First-principles data

Task: estimate the DFT-r2SCAN result for monoclinic Ca3In2Sn4 [C2/m].
Answer: reflectance (450 nm) 60 %, reflectance (550 nm) 55 %, reflectance (633 nm) 54 % and reflectance (650 nm) 54 %

Task: estimate the DFT-r2SCAN result for tetragonal YAu2ZnAl [I-4m2].
Answer: elastic constant (C11) 107 GPa, elastic constant (C12) 106 GPa, elastic constant (C13) 98.9 GPa, elastic constant (C33) 162 GPa, elastic constant (C44) 42.8 GPa and elastic constant (C66) 43.3 GPa